DFT results

## interstitial H near the interface of nitrided SiO2 on 4H-SiC(11-20), 5.3 Å into the 4H-SiC from interface 2, bonded to 1 C + 1 Si at charge +1, bonded to 4 Si at charge -1
HISS results
remark: one site in one model; its depth differs with its charge; the same calculation in HSE06 missed its lab check
transition level above valence band of 4H-SiC (+1/-1): 2.17 eV